Calculated properties

PET-OMAD-S (machine-learned potential) run on Ta3 V1 W4 in P4/mmm, No. 123, (110) surface, 6.7 Å thick finished: surface formation energy = 3.08 J/m²
DFT-HSE06 run on FrSnAs in P63mc, (10-10) surface, 14.6 Å film (remark: doubtful: it includes the strain energy of another functional's geometry) finished: surface formation energy = 0.39 J/m²
PET-OMAD-S (machine-learned potential) run on Ge1 Sc2 Te4 in I-4m2, No. 119, (100) surface, 8.7 Å thick finished: surface formation energy = 0.34 J/m²
r²SCAN+SOC run on Ba1 Ca1 in P4/nmm, No. 129, (100) surface, 9.3 Å thick (remark: doubtful: it includes the strain energy of another functional's geometry) finished: surface formation energy = 0.41 J/m²
SevenNet-0 (machine-learned potential) run on Fe4 Mn1 in Fmmm, No. 69, (010) surface, 5.9 Å thick finished: surface formation energy = 1.60 J/m²
PBEsol+U run on Cu2 S5 Sr2 U1 in C2/m, No. 12, (010) surface, 3.9 Å thick (remark: doubtful: it includes the strain energy of another functional's geometry) finished: surface formation energy = 0.66 J/m²
DFT-r2SCAN run on K1 La1 S1 Se1 in R3m, No. 160, (11-20) surface, 4.3 Å thick finished: surface formation energy = 0.56 J/m²
rVV10+SOC run on orthorhombic UB2C, (001) surface, 12.2 Å thick (remark: doubtful: it includes the strain energy of another functional's geometry) finished: surface formation energy = 3.20 J/m²
OFR2 run on Ag3 Au2 In2 in C2/m, No. 12, (100) surface, 9.6 Å thick (remark: doubtful: it includes the strain energy of another functional's geometry) finished: surface formation energy = 0.83 J/m²
TM run on Au1 Si1 Y1 in P-62m, No. 189, (10-10) surface, 12.0 Å thick (remark: doubtful: it includes the strain energy of another functional's geometry) finished: surface formation energy = 1.82 J/m²
DFT-r2SCAN run on Cu2 Ni1 Sr1 in R-3m, No. 166, (11-20) surface, 8.2 Å thick finished: surface formation energy = 1.19 J/m²
vdW-DF3-opt1 run on Ba1 Ge1 Pd2 in P63/mmc, No. 194, (11-20) surface, 4.4 Å thick (remark: doubtful: it includes the strain energy of another functional's geometry) finished: surface formation energy = 0.92 J/m²
DFT-PBEsol run on Pt2GeSn in Pmmn, (001) surface, 13.7 Å film finished: surface formation energy = 0.95 J/m²
WC run on Cu5 Pt4 in I4/mmm, No. 139, (001) surface, 5.7 Å thick (remark: doubtful: it includes the strain energy of another functional's geometry) finished: surface formation energy = 2.37 J/m²
r²SCAN+rVV10 run on Cu1 In1 Nb1 Rh1 in F-43m, No. 216, (110) surface, 11.1 Å thick finished: surface formation energy = 2.06 J/m²
r²SCAN+SOC run on ZrAu2 in I4/mmm, (100) surface, 7.1 Å film finished: surface formation energy = 1.93 J/m²